DFT results

At the r2SCAN meta-GGA level, ordered Hf3Nb3Sn1.5Si0.5 [R-3] shows a V/N of 20 Å3/atom.

According to HSE12s, Hf2Ni3CuAl2(11-20) [P3m1] (4.1 Å slab) has a mean density of states in a window of roughly ±0.2 eV centred on EF of 0.592 states/eV per atom.

According to r2SCAN meta-GGA, Ge2MgSb7Te14 [Cm] (far pair) has a theoretical HOMO-LUMO energy gap ΔEHL of 0.000 eV.

At the GGA-PBEsol level, Cu on the Ag site in Mg2La3Ag [P4/mmm] (1 in every 4 substituted) shows a mean density of states in a window of roughly ±0.4 eV centred on EF of 1.028 states/eV per atom.

According to SevenNet-l3i5 (machine-learned potential), Pb substituting for In in In2Ga2PAs3 [Amm2] (1 in 8) has a substitutional energy of 0.9 eV.

According to r2SCAN meta-GGA, beta-strontium orthosilicate has a V/N of 14 Å3/atom.

At the DFT-LDA level, the neutral Ca vacancy in Ca2Zn2In [P4/mbm] (relative to the pure elements, supercell of 30 atoms) (remark: doubtful: it includes the strain energy of another functional's geometry) shows a defect formation enthalpy ΔHf of 2.4 eV.

At the r2SCAN meta-GGA level, Fe on the Ru site (next to 8 Al) in TiTa2Ru5Al2 [P4/mmm] (doped with 4% iron) shows a mean density of states in a window of roughly ±0.4 eV centred on EF of 0.358 states/eV per atom.